Relaxed structures from a DFT study of the aqueous cleavage of the B-O bond of B(OH)2-OSi(OH)3 (a cluster model of borosilicate glass) by acid hydrolysis with H3O⁺; 2 further explicit waters

They can include metastable forms and fragments. Learned potentials proposed many of the starting structures.

The reactants' complex (1 B, 12 H, 9 O and 1 Si atoms, charge +1, singlet), relaxed in B3LYP-D4 in a continuum of water:
23
pbc="F F F"
O -0.548 1.132 1.904
Si -1.056 1.391 0.363
O -2.127 0.298 -0.177
O -1.774 2.855 0.339
O 0.316 1.357 -0.487
B 1.132 1.179 -1.558
O 1.407 2.16 -2.465
O 1.727 -0.057 -1.709
O 1.452 -0.727 2.25
O -1.344 -2.326 -0.335
O 1.216 -1.926 0.041
H -1.195 1.183 2.624
H -1.868 -0.652 -0.252
H -2.327 3.105 -0.416
H 0.95 2.995 -2.281
H 2.327 -0.145 -2.466
H 1.274 -1.294 3.017
H 0.736 -0.048 2.245
H 1.316 -1.462 0.972
H -1.768 -2.89 0.334
H -1.539 -2.748 -1.189
H 1.46 -1.243 -0.66
H 0.235 -2.135 -0.093

The products' complex (1 B, 12 H, 9 O and 1 Si atoms, charge +1, singlet), relaxed in B3LYP-D4 in a continuum of water:
23
pbc="F F F"
O -1.352 0.457 -3.41
Si -0.338 0.249 -2.156
O -0.042 1.679 -1.379
O 0.978 -0.41 -2.845
O -0.862 -0.743 -0.97
B 1.833 -1.364 1.498
O 1.531 -0.076 1.917
O 1.136 -1.966 0.501
O -2.445 0.218 1.06
O 2.861 -2.008 2.132
O -0.266 1.632 1.22
H -1.156 1.152 1.292
H 0.195 2.48 -1.872
H 1.7 -0.727 -2.281
H 2.097 0.244 2.638
H 0.415 -1.453 0.074
H -0.132 1.775 0.229
H -3.276 0.687 0.878
H -1.532 -0.439 -0.311
H 3.021 -2.902 1.793
H 0.446 0.958 1.506
H -2.645 -0.409 1.775
H -2.167 0.968 -3.29

An intermediate (1 B, 12 H, 9 O and 1 Si atoms, charge +1, singlet), relaxed in B3LYP-D4 in a continuum of water:
23
pbc="F F F"
O 2.494 1.775 -1.331
Si 1.379 0.631 -0.996
O 2.158 -0.767 -0.694
O 0.426 0.536 -2.35
O 0.388 1.069 0.185
B -0.623 0.717 1.121
O -1.001 1.836 1.907
O -1.72 -0.016 0.455
O -0.056 -0.389 2.138
O 0.737 -2.543 0.877
O -2.13 0.446 -1.894
H 3.248 1.887 -0.733
H 1.687 -1.473 -0.196
H 0.808 0.262 -3.198
H -1.719 1.641 2.525
H -2.511 -0.141 1.002
H 0.235 -1.258 1.71
H 0.682 -0.064 2.683
H -1.177 0.515 -2.226
H 0.019 -3.041 0.45
H 1.242 -3.198 1.388
H -2.017 0.259 -0.796
H -2.549 1.315 -2.028

An intermediate (1 B, 12 H, 9 O and 1 Si atoms, charge +1, singlet), relaxed in B3LYP-D4 in a continuum of water:
23
pbc="F F F"
O -1.144 -1.905 -0.357
Si 0.106 -1.234 -1.161
O 1.318 -2.305 -1.222
O -0.249 -0.687 -2.645
O 0.565 0.053 -0.187
B -0.138 1.454 -0.057
O 0.813 2.494 -0.089
O -1.184 1.398 -1.015
O -2.145 -0.538 1.834
O -0.725 1.475 1.358
O 2.529 -0.123 1.32
H -1.652 -2.632 -0.751
H 2.095 -2.139 -1.777
H -0.765 0.143 -2.639
H 1.216 2.592 -0.963
H -1.573 2.266 -1.191
H -0.071 1.585 2.071
H -1.916 -1.13 1.08
H -3.093 -0.352 1.745
H -1.346 0.659 1.591
H 2.573 -0.984 1.769
H 3.367 -0.041 0.836
H 1.418 -0.048 0.448
